the gas-phase oxidative addition WCp2 + HF → WHCp2F; ωB97X-D3(BJ); Hirshfeld charge on W in the product: 0.32 e